First-principles data

cubic GaTi3B (#221) by PET-OMat-S (machine-learned potential) → wavenumber of the lowest-lying optical phonon at the Brillouin zone centre (negative if imaginary) 148.6 cm-1
tetragonal SrRbH2F (#123), on the lattice of RbCaH2F by CAM-B3LYP → wavenumber of the lowest-lying optical phonon at the Brillouin zone centre (negative if imaginary) -120.3 cm-1
monoclinic Ga2CuLiSe2S2 (#5) by DFT-PBEsol → wavenumber of the lowest-lying optical phonon at the Brillouin zone centre (negative if imaginary) 70.78 cm-1
L12 Co3Ta, +1.5% biaxial strain in the (001) plane, other dimensions held by EAM (force field) → wavenumber of the lowest-lying optical phonon at the Brillouin zone centre (negative if imaginary) 150.0 cm-1
In3AlAs2Sb2 (Pmm2) by GAM → wavenumber of the lowest-lying optical phonon at the Brillouin zone centre (negative if imaginary) 41.48 cm-1
Ga3SbNAs3 (Pmm2) by DFT-r2SCAN → wavenumber of the lowest-lying optical phonon at the Brillouin zone centre (negative if imaginary) -40.28 cm-1
trigonal GaBAs2 (#156) by DFT-PBEsol → wavenumber of the lowest-lying optical phonon at the Brillouin zone centre (negative if imaginary) 71.64 cm-1, Tr(κL)/3 at room temperature 44.16 W m-1 K-1, κL (⊥ c, 300 K) 48.32 W m-1 K-1, lattice contribution to the c-axis thermal conductivity at room temperature 35.86 W m-1 K-1, direction-averaged lattice contribution to the thermal conductivity at room temperature with every element isotopically pure 45.28 W m-1 K-1
D022 Ni3Nb, -1% uniaxial strain along [001] by DFT-HSE06 → wavenumber of the lowest-lying optical phonon at the Brillouin zone centre (negative if imaginary) 188.8 cm-1
trigonal Pd2LaBaAs2 (#164) by DFT-PBEsol → wavenumber of the lowest-lying optical phonon at the Brillouin zone centre (negative if imaginary) 66.59 cm-1, ρph(300 K) in the ab plane 17.56 μΩ·cm, phonon-limited resistivity along the c axis at room temperature 735.0 μΩ·cm, electron-phonon coupling constant λ 0.262, 300 K electron mean free path 11.25 nm
monoclinic Cd6SeS3Te2 (#5), +3.6% shear strain between [100] and [010] by Stillinger-Weber (force field) → wavenumber of the lowest-lying optical phonon at the Brillouin zone centre (negative if imaginary) 76.44 cm-1
trigonal ordered Ga0.25Al0.75Sb0.25As0.75 (#156) by DFT-r2SCAN → wavenumber of the lowest-lying optical phonon at the Brillouin zone centre (negative if imaginary) 50.09 cm-1
trigonal ordered Sn0.5Ge0.5 (#164), at 1 GPa by vdW-DF3-opt1 → wavenumber of the lowest-lying optical phonon at the Brillouin zone centre (negative if imaginary) 31.96 cm-1